Relaxed structures from a DFT study of randomly placed Hf atoms on Al sites in CuAl2 (I4/mcm); 11.9 per 100 lattice sites, or 18% of the Al sites

They can include metastable forms, forms that only their symmetry keeps from distorting, and reference structures, such as a clean host or a free molecule. Many lattices were held, and may come from another functional. Learned potentials proposed many of the starting structures, and made any amorphous part.

A periodic cell (115 Al, 70 Cu and 25 Hf atoms), relaxed in PBEsol with the lattice free:
210
Lattice="-11.9128 -5.8807 4.9126 -6.1913 12.1905 -4.9644 -2.9083 -9.0302 -12.3648" pbc="T T T"
Cu -9.029 3.225 -16.09
Al -10.07 1.217 -14.963
Hf -8.139 -0.819 -14.771
Cu -12.001 0.275 -13.69
Cu -8.97 3.051 -13.627
Cu -9.114 -2.932 -13.472
Al -12.863 -1.804 -12.466
Hf -3.84 -6.81 -12.41
Al -8.091 -5.054 -12.395
Hf -14.009 -4.928 -12.375
Al -5.173 -3.986 -12.374
Hf -16.971 -3.601 -12.372
Al -19.003 -1.677 -12.374
Al -7.955 1.067 -12.42
Al -13.884 1.503 -12.417
Al -10.98 2.314 -12.379
Hf -9.914 5.328 -12.362
Al -11.134 -3.972 -12.305
Al -7.125 -2.011 -12.326
Al -9.971 -0.839 -12.345
Hf -15.78 -0.559 -12.269
Cu -8.939 -9.094 -11.259
Cu -6.06 -5.89 -11.161
Cu -12.004 0.325 -11.237
Cu -11.849 -6.138 -11.084
Cu -17.867 -5.82 -11.14
Cu -9.086 -3.034 -11.076
Cu -6.116 -0.063 -11.077
Cu -8.987 3.015 -11.094
Cu -14.73 -2.732 -11.038
Al -7.004 -10.195 -10.322
Al -14.047 -6.857 -9.96
Al -7.943 -6.854 -10.03
Al -15.814 -4.798 -9.973
Hf -11.367 -2.065 -9.98
Al -15.931 1.335 -10.002
Al -6.909 2.117 -10.018
Al -8.093 5.242 -10.034
Hf -5.111 -8.119 -9.856
Al -17.204 -7.921 -9.933
Al -10.579 -7.926 -9.89
Al -4.007 -5.168 -9.873
Al -7.117 -4.01 -9.889
Al -18.809 -3.767 -9.917
Al -16.942 -1.787 -9.9
Al -20.136 -0.693 -9.901
Al -14.044 -0.611 -9.895
Al -9.959 1.029 -9.868
Al -12.893 2.396 -9.857
Al -10.948 4.266 -9.895
Al -9.889 -10.895 -9.781
Hf -12.835 -9.607 -9.821
Al -10.022 -5.022 -9.785
Al -8.191 -1.032 -9.846
Al -13.039 -4.316 -9.696
Al -5.181 -2.16 -9.691
Cu -15.154 -8.812 -8.675
Cu -8.527 -8.814 -8.725
Cu -17.763 -5.86 -8.653
Cu -6.055 -0.009 -8.704
Cu -17.974 0.341 -8.693
Cu -12.096 0.346 -8.735
Cu -8.861 3.171 -8.691
Cu -14.945 3.315 -8.663
Cu -11.84 -11.868 -8.618
Cu -11.924 -6.286 -8.615
Cu -6.016 -5.86 -8.606
Cu -9.079 -3.076 -8.626
Cu -14.758 -2.775 -8.643
Al -17.052 2.387 -7.562
Al -8.093 7.347 -7.583
Al -16.916 -3.888 -7.536
Al -7.032 -2.058 -7.484
Hf -18.754 -1.876 -7.483
Hf -10.009 -0.853 -7.531
Al -8.016 1.032 -7.516
Al -10.893 2.265 -7.474
Al -12.804 4.206 -7.512
Al -7.098 4.568 -7.527
Al -9.936 5.27 -7.525
Al -13.699 -10.732 -7.358
Hf -10.923 -9.555 -7.41
Al -13.216 -7.983 -7.394
Al -9.733 -6.865 -7.413
Hf -14.446 -5.328 -7.41
Al -7.961 -4.955 -7.385
Al -4.958 -3.902 -7.357
Al -11.198 -3.817 -7.42
Al -4.024 -0.926 -7.437
Al -15.968 -0.692 -7.425
Al -14.107 1.267 -7.431
Hf -5.488 2.312 -7.428
Al -7.05 10.222 -7.365
Al -6.625 -7.879 -7.312
Al -16.367 -7.308 -7.277
Al -12.895 -1.721 -7.328
Cu -11.949 -6.102 -6.256
Cu -15.171 -2.749 -6.284
Cu -6.069 -0.089 -6.256
Cu -8.676 3.11 -6.262
Cu -15.163 3.424 -6.272
Cu -12.096 6.404 -6.268
Cu -6.153 6.384 -6.257
Cu -8.936 -3.023 -6.182
Cu -2.906 -2.846 -6.165
Cu -17.964 0.419 -6.216
Cu -12.057 0.426 -6.224
Cu -9.165 9.253 -6.176
Cu -11.85 -11.879 -6.102
Cu -15.066 -8.998 -6.095
Cu -8.643 -8.78 -6.138
Cu -5.894 -5.839 -6.131
Hf -13.132 -3.917 -5.137
Al -8.156 -0.928 -5.114
Al -9.968 1.075 -5.122
Al -4.139 1.122 -5.111
Hf -18.331 3.188 -5.062
Hf -10.948 4.117 -5.106
Al -9.995 7.05 -5.087
Al -12.777 -9.786 -4.955
Al -10.779 -7.959 -4.984
Al -3.751 -4.971 -4.982
Al -10.019 -4.928 -5.046
Al -6.89 -3.878 -4.982
Al -4.921 -1.989 -4.972
Hf -11.06 -1.853 -4.952
Al -17.12 -1.667 -4.981
Hf -14.2 -0.567 -4.975
Al -16.044 1.453 -5.013
Hf -5.244 4.074 -5.014
Al -13.601 4.87 -4.987
Al -14.088 -6.809 -4.934
Al -7.895 -6.751 -4.9
Al -15.981 -4.832 -4.929
Al -2.102 -0.749 -4.927
Al -13.091 2.207 -4.899
Al -8.148 5.117 -4.886
Al -7.246 8.162 -4.852
Al -7.01 1.881 -4.808
Cu -11.99 -6.025 -3.803
Cu -15.162 -2.789 -3.784
Cu -6.074 -0.126 -3.821
Cu -18.042 0.601 -3.845
Cu -3.03 3.058 -3.756
Cu -15.097 3.363 -3.751
Cu -12.018 6.394 -3.787
Cu -9.276 9.019 -3.756
Cu -14.898 -8.913 -3.731
Cu -5.828 -5.898 -3.735
Cu -8.927 -2.939 -3.678
Cu -2.813 -2.849 -3.735
Cu -9.016 2.916 -3.739
Cu -6.235 6.171 -3.743
Cu -11.919 0.28 -3.602
Al -11.215 -3.949 -2.831
Al -9.873 -6.817 -2.703
Al -6.816 -2.132 -2.706
Al -13.076 -1.897 -2.717
Al -12.865 -7.944 -2.627
Al -7.888 -4.926 -2.618
Al -4.824 -3.918 -2.599
Al -16.075 -0.738 -2.57
Hf -8.576 0.478 -2.581
Al -14.117 1.144 -2.558
Al -5.058 1.883 -2.638
Al -14.067 -4.863 -2.532
Al -2.108 1.008 -2.486
Al -17.088 2.496 -2.481
Al -9.946 5.075 -2.503
Al -4.253 5.159 -2.514
Al -4.046 -1 -2.406
Al -11.089 2.274 -2.422
Hf -7.001 3.972 -2.41
Al -12.849 4.272 -2.445
Al -8.127 7.108 -2.42
Al -11.245 8.376 -2.419
Al -13.632 -10.654 -2.325
Al -15.9 5.36 -2.303
Al -14.005 7.321 -2.255
Al -10.453 -1.488 -2.186
Cu -3.159 3.174 -1.354
Cu -11.915 -5.976 -1.315
Cu -14.948 -2.808 -1.349
Cu -6.15 -0.177 -1.344
Cu -14.976 3.176 -1.341
Cu -11.886 6.304 -1.288
Cu -8.616 -2.865 -1.218
Cu -12.15 0.059 -1.22
Cu -9.018 2.883 -1.185
Al -10.43 -4.284 -0.24
Hf -3.911 0.906 -0.15
Al -6.953 1.896 -0.226
Al -13.061 -3.865 -0.086
Hf -5.673 -2.681 -0.059
Al -14.236 -0.764 -0.064
Al -16.089 1.256 -0.054
Al -13.111 2.159 -0.093
Al -9.978 -6.92 0
Al -1.85 -0.932 -0.007
Al -10.141 1.037 0.036
Hf -17.138 4.2 -0.017
Al -7.813 -4.751 0.072
Al -8.212 -0.798 0.101
Al -11.185 -1.796 0.335
Cu -11.873 -5.86 1.161
Cu -12.278 0.219 1.236
Cu -8.946 -2.894 1.255
Al -10.975 -3.68 2.52
Al -12.985 -1.849 2.473
Cu -11.83 -5.778 3.564

A periodic cell (115 Al, 70 Cu and 25 Hf atoms), relaxed in PBEsol with the lattice free:
210
Lattice="-3.1054 -3.1403 -12.3699 -2.9993 -15.1253 2.304 -15.1309 3.0663 2.394" pbc="T T T"
Cu -9.113 -3.185 -11.195
Cu -6.195 -6.206 -11.096
Cu -3.024 -3.354 -11.117
Al -14.398 -1.606 -10.174
Al -7.049 -16.53 -10.06
Al -13.109 -4.035 -10.118
Hf -11.249 -1.861 -10.149
Hf -5.282 -14.343 -10.044
Al -8.191 -13.28 -10.017
Al -7.076 -10.147 -9.962
Al -7.096 -4.031 -10.005
Hf -11.364 -8.497 -9.883
Al -5.199 -8.169 -9.925
Al -8.279 -7.039 -9.877
Al -4.048 -5.324 -9.927
Al -10.279 -5.163 -9.927
Al -5.061 -2.301 -9.903
Al -9.949 -11.281 -9.843
Cu -8.933 -15.363 -8.823
Cu -6.303 -12.223 -8.752
Cu -12 -12.137 -8.833
Cu -14.958 -9.063 -8.824
Cu -18.331 -6.188 -8.791
Cu -15.327 -3.434 -8.835
Cu -12.286 -6.157 -8.707
Cu -6.181 -5.882 -8.677
Cu -9.136 -3.171 -8.739
Cu -2.87 -3.18 -8.729
Cu -8.933 -9.136 -8.588
Al -16.379 -12.892 -7.767
Hf -18.944 -14.438 -7.672
Hf -13.145 -1.795 -7.746
Al -6.963 -14.379 -7.604
Al -9.986 -13.292 -7.595
Hf -17.265 -9.903 -7.596
Hf -15.675 -6.623 -7.559
Al -17.344 -4.129 -7.612
Al -11.193 -3.857 -7.575
Al -16.052 -1.184 -7.626
Hf -10.094 -0.918 -7.563
Al -11.065 -16.269 -7.538
Al -12.762 -14.134 -7.483
Hf -14.185 -11.268 -7.534
Al -11.028 -10.096 -7.473
Hf -5.485 -9.904 -7.497
Al -12.991 -8.218 -7.454
Al -19.42 -8.133 -7.492
Al -10.199 -7.142 -7.52
Al -4.247 -7.105 -7.484
Al -8.331 -5.111 -7.465
Al -13.732 -4.616 -7.479
Al -8.202 -11.272 -7.448
Al -7.209 -7.696 -7.375
Al -4.646 -4.323 -7.44
Hf -6.806 -2.527 -7.433
Cu -15.048 -14.596 -6.569
Cu -8.937 -15.374 -6.397
Cu -18.308 -6.041 -6.373
Cu -6.2 -12.38 -6.306
Cu -18.215 -12.127 -6.317
Cu -11.877 -12.031 -6.307
Cu -14.977 -9.03 -6.307
Cu -12.207 -6.094 -6.251
Cu -15.281 -3.155 -6.323
Cu -8.921 -9.122 -6.176
Cu -6.23 -5.682 -6.184
Cu -2.832 -3.197 -6.179
Cu -9.229 -3.103 -6.196
Al -20.19 -13.207 -5.286
Al -6.898 -16.366 -5.203
Al -8.143 -13.32 -5.183
Al -16.046 -11.089 -5.216
Al -19.237 -9.977 -5.215
Al -11.385 -1.893 -5.165
Al -8.164 -1.003 -5.228
Al -5.123 -14.27 -5.052
Al -17.263 -14.158 -5.149
Al -13.902 -12.915 -5.102
Hf -4.085 -11.285 -5.067
Al -12.989 -10.043 -5.116
Hf -17.159 -8.057 -5.119
Al -16.286 -5.147 -5.06
Al -10.228 -5.141 -5.085
Al -17.241 -2.222 -5.114
Al -14.19 -1.024 -5.135
Al -9.905 -11.178 -5.038
Al -7.044 -10.409 -5.045
Al -11.047 -8.118 -5.02
Hf -5.425 -8.09 -4.99
Al -14.29 -7.003 -4.996
Al -13.161 -3.907 -4.978
Al -4.962 -2.283 -5.029
Al -16.078 1.002 -5.03
Hf -10.931 -14.15 -4.949
Al -8.199 -6.855 -4.915
Al -4.115 -5.107 -4.773
Al -7.205 -3.798 -4.806
Cu -15.171 -14.829 -3.968
Cu -8.824 -15.401 -3.932
Cu -18.122 -12.076 -3.908
Cu -18.324 -5.946 -3.87
Cu -5.969 -0.233 -3.861
Cu -11.976 -11.924 -3.796
Cu -15.003 -9.094 -3.841
Cu -3.165 -9.06 -3.797
Cu -8.934 -8.998 -3.786
Cu -12.248 -6.115 -3.846
Cu -15.315 -3.161 -3.847
Cu -9.515 -3.074 -3.837
Cu -12.043 0.166 -3.819
Cu -6.266 -12.304 -3.724
Cu -6.241 -5.851 -3.677
Cu -2.941 -3.118 -3.723
Al -12.978 -14.091 -2.79
Al -17.049 -10.063 -2.755
Al -7.597 -1.859 -2.763
Al -4.962 -16.234 -2.65
Al -16.068 -12.914 -2.671
Hf -9.55 -12.844 -2.658
Hf -13.068 -2.115 -2.672
Al -6.922 -14.358 -2.597
Al -4.028 -13.106 -2.637
Al -14.054 -11.031 -2.622
Al -10.929 -10 -2.562
Al -5.143 -10.046 -2.61
Al -13.056 -8.204 -2.617
Al -16.286 -7.047 -2.631
Al -10.184 -7.004 -2.647
Al -4.163 -6.932 -2.555
Al -14.273 -5.124 -2.618
Al -17.403 -3.984 -2.594
Al -15.983 -1.075 -2.596
Al -3.841 -1.027 -2.572
Al -14.126 0.949 -2.587
Al -6.951 -7.989 -2.479
Al -8.23 -5.096 -2.462
Al -2.116 -5.132 -2.469
Al -11.205 -4.249 -2.454
Al -10.234 -1.078 -2.505
Al -7.85 -10.719 -2.368
Hf -5.437 -3.553 -2.378
Cu -18.138 -12.098 -1.461
Cu -5.971 -0.363 -1.462
Cu -12.076 -11.927 -1.415
Cu -15.139 -9.072 -1.436
Cu -3.205 -8.958 -1.366
Cu -12.275 -6.212 -1.38
Cu -15.271 -3.135 -1.358
Cu -6.032 -12.12 -1.323
Cu -9.044 -8.788 -1.33
Cu -9.205 -3.176 -1.341
Cu -12.137 0.048 -1.341
Cu -6.087 -5.935 -1.211
Cu -3.014 -3.031 -1.24
Hf -11.235 -14.216 -0.44
Al -14.136 -13 -0.285
Al -14.373 -6.985 -0.297
Al -5.003 -14.209 -0.198
Al -16.093 -11.088 -0.246
Al -3.86 -11.047 -0.161
Al -11.222 -8.235 -0.153
Al -17.299 -8.005 -0.191
Al -16.294 -5.082 -0.239
Al -13.148 -4.063 -0.232
Al -14.278 -1.13 -0.191
Al -10.058 0.971 -0.173
Al -8.121 -13.256 -0.136
Al -9.996 -11.299 -0.096
Al -13.13 -10.022 -0.116
Al -5.074 -7.933 -0.063
Al -2.194 -6.965 -0.104
Hf -9.976 -5.481 -0.079
Al -4.062 -4.984 -0.064
Al -11.191 -2.208 -0.148
Hf -8.129 -1.017 -0.122
Al -16.031 0.89 -0.119
Al -6.822 -9.961 0.031
Al -1.073 -4.121 -0.037
Al -1.842 -1.217 0.01
Al -7.772 -7.199 0.122
Al -7.152 -4.017 0.065
Al -5.122 -2.116 0.103
Cu -15.243 -8.977 0.938
Cu -18.104 -12.077 0.975
Cu -5.808 -12.125 1.047
Cu -9.053 -9.202 1.029
Cu -12.354 -6.092 1.045
Cu -12.278 -0.281 1
Cu -12.248 -12.111 1.051
Cu -3.153 -8.979 1.115
Cu -15.215 -3.202 1.105
Cu -9.188 -3.109 1.171
Cu -5.944 -5.984 1.312
Al -10 -13.359 1.966
Al -14.331 -10.942 2.123
Hf -6.832 -14.355 2.194
Al -16.017 -13.082 2.224
Al -10.306 -7.339 2.193
Hf -15.96 -6.635 2.196
Al -11.142 -4.004 2.237
Hf -8.063 -11.332 2.328
Al -17.165 -10.02 2.301
Al -13.21 -2.165 2.253
Al -14.18 0.857 2.328
Hf -11.158 -10.216 2.446
Al -13.09 -8.048 2.389
Al -13.84 -4.811 2.57
Cu -18.074 -12.219 3.394
Cu -15.215 -8.939 3.391
Cu -12.815 -12.006 3.594

A periodic cell (115 Al, 70 Cu and 25 Hf atoms), relaxed in PBEsol with the lattice free:
210
Lattice="12.1422 -6.0049 -0.0007 -3.0847 -9.1049 12.2887 -3.058 -9.0541 -12.2445" pbc="T T T"
Cu -2.959 -9.003 -11.017
Al 7.104 -14.071 -9.977
Al 4.087 -12.995 -9.857
Al 2.122 -11.145 -9.87
Al -0.993 -10.014 -9.699
Cu 8.95 -14.98 -8.592
Cu 2.974 -14.862 -8.637
Cu -0.033 -12.251 -8.639
Cu 6.091 -12.209 -8.551
Cu 2.955 -8.956 -8.58
Al 6.905 -9.953 -7.462
Hf -2.22 -11.228 -7.396
Hf 0.933 -10.121 -7.405
Al 7.001 -16.092 -7.256
Al -1.248 -14.14 -7.327
Al 5.038 -14.135 -7.316
Al 1.942 -12.976 -7.304
Al 8.186 -12.93 -7.255
Al 3.822 -11.072 -7.32
Hf -1.004 -8.071 -7.334
Cu 2.805 -15.102 -6.254
Cu 5.72 -18.249 -6.21
Cu 5.861 -11.945 -6.195
Cu 9.011 -15.124 -6.099
Cu -0.116 -12.236 -6.07
Cu 2.998 -9.01 -6.084
Cu 0.153 -5.879 -6.059
Al 0.789 -14.214 -4.952
Al -2.343 -13.071 -5.027
Al 3.971 -13.056 -5.002
Al -0.995 -10.104 -4.986
Al 5.049 -9.922 -5.01
Al 6.778 -20.221 -4.906
Al 7.842 -17.123 -4.944
Hf 4.935 -16.036 -4.932
Hf 6.947 -14.007 -4.872
Al 1.905 -11.252 -4.865
Hf 7.99 -10.92 -4.938
Al 0.827 -8.175 -4.916
Hf -2.1 -6.875 -4.912
Al -1.005 -3.998 -4.932
Al 1.918 -17.045 -4.822
Al -1.199 -16.049 -4.812
Al 7.06 -8.101 -4.843
Al 4.027 -7.14 -4.753
Cu 2.843 -14.932 -3.767
Cu -3.339 -15.107 -3.684
Cu 2.937 -9.219 -3.699
Cu 9.283 -8.969 -3.689
Cu 6.087 -6.174 -3.667
Cu 5.843 -18.204 -3.622
Cu -0.308 -12.295 -3.643
Cu 5.878 -11.76 -3.59
Cu -2.951 -9.151 -3.641
Cu 0.209 -5.973 -3.644
Al 5.037 -13.921 -2.635
Al 4.99 -20.213 -2.47
Al -5.275 -16.133 -2.514
Al -4.232 -12.996 -2.529
Al 1.896 -12.988 -2.508
Al 8.165 -13.044 -2.517
Al 10.205 -11.135 -2.498
Hf 5.279 -8.502 -2.459
Al 11.273 -7.976 -2.457
Al 1.817 -19.064 -2.376
Al -2.163 -17.073 -2.355
Al 3.798 -17.112 -2.434
Hf 6.943 -16.032 -2.412
Hf 0.709 -15.836 -2.425
Al -1.555 -14.101 -2.4
Al -2.206 -11.196 -2.372
Al 3.823 -11.162 -2.379
Hf 0.741 -10.141 -2.369
Al -1.034 -7.897 -2.443
Al 1.891 -7.419 -2.429
Hf 8.355 -6.897 -2.367
Hf 3.761 -5.318 -2.413
Al 0.97 -3.921 -2.446
Al 7.505 -10.125 -2.268
Cu 3.195 -14.933 -1.338
Cu -0.18 -18.037 -1.177
Cu -3.482 -15.079 -1.153
Cu 6.147 -11.991 -1.214
Cu -2.896 -9.084 -1.178
Cu 9.433 -9.107 -1.201
Cu 6.054 -6.208 -1.156
Cu 0.142 -6.026 -1.206
Cu 2.92 -3.023 -1.183
Cu 3.026 -21.062 -1.124
Cu 5.854 -18.195 -1.138
Cu -0.157 -12.49 -1.146
Cu 3.022 -9.202 -1.106
Al 5.091 -3.987 -0.147
Hf 5.55 -21.624 0.01
Al 0.851 -20.134 -0.024
Hf 2.066 -17.098 0
Al 5.123 -16.024 -0.038
Al 7.136 -14.136 -0.041
Al 4.116 -12.998 -0.021
Al 1.999 -11.236 0.02
Al 0.893 -8.308 0.022
Al 7.105 -8.241 -0.025
Al -1.985 -7.053 0.028
Al 4.023 -7.1 -0.007
Al 10.244 -6.96 -0.017
Al 8.262 -5.143 0.013
Al -0.784 -4.03 0.039
Al -2.192 -19.052 0.058
Al -4.023 -17.112 0.138
Al 8.071 -16.978 0.075
Hf -1.064 -15.785 0.09
Al 1.278 -14.205 0.088
Al 8.273 -11.176 0.086
Al -0.963 -10.24 0.062
Al 5.13 -10.028 0.141
Al 2.142 -5.099 0.094
Al 1.045 -1.981 0.057
Al 7.368 -19.575 0.161
Al 3.939 -19.137 0.171
Al -2.176 -12.998 0.206
Cu 3.028 -21.243 1.227
Cu 3.28 -15.003 1.215
Cu 6.1 -12.147 1.201
Cu 9.295 -9.017 1.16
Cu 0.066 -6.121 1.191
Cu 6.1 -6.003 1.21
Cu 3.098 -2.985 1.227
Cu -0.203 -18.109 1.26
Cu 6.02 -17.991 1.319
Cu 0.036 -12.28 1.294
Cu -2.968 -9.079 1.262
Cu 3.007 -9.094 1.291
Cu -3.265 -15.021 1.407
Al 8.191 -6.944 2.248
Al 10.009 -11.214 2.296
Al 4.035 -5.08 2.324
Al 3.918 -17.159 2.367
Al 0.879 -16.135 2.392
Al 2.276 -12.957 2.407
Al 1.002 -10.094 2.432
Al -0.924 -8.226 2.392
Al 11.274 -8.002 2.416
Al 2.048 -7.034 2.397
Al 4.951 -20.148 2.541
Hf 1.912 -19.181 2.494
Al -2.212 -17.093 2.528
Al 8.05 -13.113 2.487
Al -1.976 -11.156 2.531
Hf 7.119 -9.983 2.483
Al 5.045 -8 2.504
Al 0.915 -4.032 2.478
Al 7.159 -16.068 2.573
Al -5.278 -15.999 2.599
Al -0.995 -14.226 2.551
Al 5.176 -14.165 2.596
Al -4.054 -12.909 2.599
Al 4.151 -10.993 2.618
Cu 2.864 -15.131 3.571
Cu 9.213 -8.864 3.562
Cu -0.071 -6.24 3.594
Cu 5.962 -18.071 3.707
Cu 0.208 -12.152 3.688
Cu 6.057 -12.117 3.741
Cu -2.913 -9.103 3.709
Cu 2.983 -8.934 3.703
Cu -3.132 -14.894 3.803
Al 7.221 -7.785 4.606
Al 1.897 -17.178 4.839
Al 4.74 -16.102 4.832
Al 3.864 -6.889 4.824
Al 0.953 -14.274 4.853
Al 1.963 -10.818 4.911
Al 0.877 -8.163 4.918
Al -2.133 -7.097 4.94
Hf -1.193 -4.222 4.857
Al 6.953 -20.102 5.037
Al -1.143 -16.161 4.985
Hf 6.931 -14.373 4.97
Al -1.625 -13.264 4.991
Hf 3.766 -12.971 4.967
Hf -3.702 -11.406 4.966
Al 8.042 -11.307 5
Al -0.93 -10.201 4.98
Hf 5.292 -9.757 5.064
Cu 5.992 -17.879 6.101
Cu -0.113 -6.231 6.144
Cu 2.846 -15.228 6.171
Cu 0.265 -12.171 6.176
Cu -2.922 -9.151 6.201
Cu 2.949 -8.929 6.156
Cu 5.975 -12.112 6.258
Al 7.12 -16.024 7.407
Al 5.083 -14.262 7.384
Al -0.844 -14.22 7.409
Al 8.017 -13.162 7.396
Al -2.105 -11.228 7.395
Al 3.887 -11.122 7.404
Al 0.883 -10.018 7.392
Al -1.012 -8.165 7.421
Al 6.863 -9.967 7.486
Al 2.098 -13.158 7.596
Cu 2.916 -9.007 8.528
Cu -0.14 -12.116 8.561
Cu -3.015 -9.124 8.638
Cu 6.023 -12.014 8.65
Hf 1.963 -11.126 9.846
Al -0.958 -10.066 9.83
Hf 3.992 -13.127 9.914
Al 7.196 -13.922 9.979
Cu -2.961 -9.068 11.103

A periodic cell (115 Al, 70 Cu and 25 Hf atoms), relaxed in PBEsol with the lattice free:
210
Lattice="12.101 -6.0373 -0.0089 -3.0779 -9.1446 12.2896 -3.0378 -9.0998 -12.2465" pbc="T T T"
Cu -2.929 -9.076 -11.034
Al 7.078 -14.175 -9.984
Al 2.11 -11.174 -9.873
Al 4.053 -13.044 -9.832
Al -0.98 -10.076 -9.705
Cu 8.926 -15.081 -8.611
Cu 2.972 -14.938 -8.611
Cu -0.017 -12.29 -8.65
Cu 2.948 -8.99 -8.583
Cu 6.087 -12.31 -8.545
Al 6.893 -10.051 -7.472
Al -1.201 -14.205 -7.364
Hf -2.204 -11.286 -7.396
Hf 0.942 -10.175 -7.388
Al 6.965 -16.176 -7.273
Al 5.007 -14.208 -7.289
Al 1.951 -13.03 -7.308
Al 8.195 -13.01 -7.274
Al 3.811 -11.097 -7.301
Hf -0.993 -8.124 -7.329
Cu 5.758 -18.309 -6.18
Cu 2.798 -15.124 -6.222
Cu 5.836 -12.008 -6.196
Cu 8.978 -15.21 -6.106
Cu -0.095 -12.297 -6.073
Cu 3.008 -9.035 -6.094
Cu 0.169 -5.947 -6.053
Al 7.845 -17.212 -4.953
Al -2.298 -13.159 -5.039
Al 3.976 -13.131 -4.957
Al -0.993 -10.141 -4.987
Al 5.041 -9.981 -4.99
Al 6.804 -20.289 -4.894
Al 1.935 -17.138 -4.869
Hf 4.923 -16.114 -4.902
Al 0.771 -14.27 -4.909
Hf 6.924 -14.084 -4.882
Al 1.939 -11.307 -4.863
Hf 7.968 -11.002 -4.925
Al 0.829 -8.22 -4.901
Al 7.036 -8.164 -4.862
Hf -2.087 -6.918 -4.898
Al -0.947 -4.026 -4.927
Al -1.162 -16.152 -4.827
Al 4.004 -7.132 -4.806
Cu -3.278 -15.162 -3.682
Cu 2.83 -15.008 -3.741
Cu -0.305 -12.282 -3.658
Cu 2.936 -9.243 -3.723
Cu 9.266 -9.025 -3.707
Cu 5.844 -18.298 -3.604
Cu 5.853 -11.864 -3.604
Cu -2.944 -9.179 -3.632
Cu 0.226 -6.014 -3.637
Al 5.029 -14.024 -2.597
Al 5.003 -20.316 -2.465
Al -5.227 -16.212 -2.509
Al 1.856 -13.073 -2.488
Al 8.128 -13.103 -2.511
Al -4.196 -13.045 -2.481
Al 10.144 -11.196 -2.51
Hf 5.212 -8.455 -2.464
Al 11.225 -8.014 -2.477
Al 0.952 -3.94 -2.451
Al 1.83 -19.159 -2.378
Al -2.141 -17.162 -2.386
Al 3.789 -17.176 -2.424
Hf 6.933 -16.128 -2.407
Hf 0.74 -16.007 -2.422
Al -1.444 -14.18 -2.425
Al -2.196 -11.219 -2.38
Al 3.793 -11.215 -2.427
Hf 0.8 -10.196 -2.357
Al -0.988 -7.975 -2.44
Al 1.952 -7.44 -2.416
Hf 8.315 -6.947 -2.392
Hf 3.769 -5.306 -2.437
Al 7.408 -10.123 -2.291
Cu 3.157 -15.01 -1.304
Cu -0.177 -18.167 -1.176
Cu -3.45 -15.085 -1.155
Cu 6.106 -12.065 -1.237
Cu 9.369 -9.154 -1.219
Cu -2.899 -9.119 -1.174
Cu 0.142 -6.065 -1.22
Cu 2.9 -3.032 -1.194
Cu 3.032 -21.182 -1.135
Cu 5.807 -18.255 -1.118
Cu -0.183 -12.452 -1.143
Cu 3.03 -9.273 -1.097
Cu 6.045 -6.212 -1.143
Al 7.094 -14.21 -0.05
Al 5.074 -3.997 -0.14
Hf 5.496 -21.817 -0.007
Al 0.865 -20.236 -0.023
Al -2.198 -19.137 0.046
Hf 2.088 -17.227 0.02
Al 5.097 -16.088 -0.002
Al 4.078 -13.086 -0.008
Al 8.235 -11.214 0.04
Al 0.903 -8.321 0.012
Al 7.067 -8.245 -0.014
Al -1.989 -7.081 0.009
Al 4.008 -7.117 -0.014
Al 10.202 -7.007 -0.032
Al 8.243 -5.188 0.023
Al -0.81 -4.07 0.007
Al 1.007 -2.011 0.043
Al -3.999 -17.165 0.086
Al 8.038 -17.093 0.093
Hf -1.083 -15.919 0.073
Al 1.213 -14.27 0.084
Al 2.017 -11.292 0.065
Al -0.954 -10.249 0.057
Al 5.141 -10.072 0.097
Al 2.131 -5.115 0.076
Al 7.245 -19.717 0.213
Al 3.935 -19.291 0.184
Al -2.2 -13.095 0.154
Cu 3.002 -21.376 1.233
Cu 3.214 -15.099 1.242
Cu 6.071 -12.196 1.164
Cu 9.247 -9.048 1.153
Cu 0.062 -6.136 1.182
Cu 6.076 -5.997 1.231
Cu 3.074 -2.998 1.214
Cu -0.203 -18.198 1.27
Cu 5.99 -18.044 1.343
Cu 0.003 -12.3 1.292
Cu -2.964 -9.124 1.253
Cu 3.024 -9.12 1.284
Cu -3.247 -15.087 1.398
Al 9.983 -11.241 2.269
Al 8.131 -6.99 2.301
Al 4.014 -5.088 2.344
Al 3.893 -17.257 2.419
Al 0.872 -16.207 2.398
Al 2.227 -13.057 2.421
Al 8.045 -13.149 2.424
Al 0.996 -10.14 2.438
Hf 7.067 -10.025 2.443
Al -0.906 -8.245 2.369
Al 11.196 -8.045 2.424
Al 2.053 -7.057 2.379
Al 4.956 -20.301 2.526
Hf 1.915 -19.294 2.504
Al -2.22 -17.189 2.534
Al -0.998 -14.277 2.52
Al 5.168 -14.213 2.549
Al -2.009 -11.198 2.514
Al 5.045 -8.012 2.509
Al 0.901 -4.034 2.461
Al -5.24 -16.121 2.573
Al 7.105 -16.131 2.598
Al -4.03 -12.99 2.642
Al 4.1 -11.074 2.567
Cu 2.889 -15.229 3.602
Cu 9.14 -8.936 3.583
Cu -0.06 -6.263 3.585
Cu 5.933 -18.25 3.714
Cu 0.179 -12.213 3.682
Cu 6.046 -12.155 3.691
Cu -2.886 -9.109 3.694
Cu 2.962 -8.972 3.681
Cu -3.09 -15.025 3.788
Al 7.136 -7.859 4.666
Al 1.919 -17.278 4.825
Al 4.877 -16.169 4.818
Al 3.873 -6.935 4.822
Al 0.959 -14.327 4.866
Hf 6.969 -14.321 4.946
Hf 3.798 -13.063 4.949
Al 2.022 -10.909 4.889
Al 0.859 -8.22 4.888
Al -2.141 -7.078 4.934
Hf -1.168 -4.24 4.851
Al 6.985 -20.23 5.049
Al -1.104 -16.223 4.99
Al -1.703 -13.29 4.98
Hf -3.751 -11.378 4.976
Al 8.023 -11.284 4.978
Al -0.935 -10.265 4.954
Hf 5.209 -9.878 5.031
Cu 5.967 -18.035 6.113
Cu 2.901 -15.344 6.129
Cu 2.925 -8.961 6.133
Cu -0.085 -6.265 6.127
Cu 0.254 -12.227 6.152
Cu -2.894 -9.143 6.194
Cu 5.986 -12.143 6.257
Al 7.073 -16.085 7.375
Al 5.093 -14.299 7.382
Al -0.853 -14.248 7.39
Al 8.033 -13.183 7.406
Al -2.093 -11.237 7.369
Al 3.864 -11.195 7.391
Al 0.885 -10.086 7.357
Al -0.974 -8.183 7.434
Al 2.101 -13.239 7.547
Al 6.856 -10.001 7.456
Cu -0.15 -12.159 8.544
Cu 2.918 -9.087 8.506
Cu 2.999 -15.343 8.582
Cu 6.007 -12.032 8.646
Cu -3.001 -9.157 8.626
Hf 1.966 -11.212 9.833
Al -0.952 -10.118 9.824
Al 7.143 -13.998 9.922
Hf 3.99 -13.205 9.902
Cu -2.963 -9.129 11.081
